Cu<sub>2</sub>BaS<sub>2</sub> (I4/mmm, no. 139) | vdW-DF-cx | minimum optical phonon frequency ω<sub>min</sub> at the Γ point (imaginary modes negative): 84.20 1/cm
C<sub>5</sub>H<sub>8</sub>NO<sub>3</sub>PSe (P2<sub>1</sub>/c, no. 14) | MACE-MPA-0+D3(BJ) (machine-learned potential) | ΔE<sub>f</sub>: -0.62 eV/atom
Ga<sub>12</sub>AuPtSr<sub>2</sub> (I4/mmm, no. 139), biaxially strained by +1% in the (100) plane | HSE | atomic volume: 20.2 Å³ per atom
La4GePTe2 (P2/m) | GGA-PBEsol | atomic volume: 30.4 Å³ per atom